formula; space group; method; ρ [g/cm³]; avg. NN distance rNN [Å]; a [Å]; length of lattice vector b [Å]; lattice parameter c [Å]; conventional unit cell angle β [°]
GeZr2O6; Cm; r2SCAN; 5.183; 1.981; 14.64; 3.153; 4.873; 90.48